DFT results

At the r2SCAN level, the (111) facet of CoNi (space group Pmma) shows a vacuum work function of 4.76 eV.